First-principles data

Na2ZnO2 (P21/c) by HSE06@PBE -> calculated band gap 3.05 eV
PtMnSTe (#160) by rev-vdW-DF2 -> calculated band gap 0.00 eV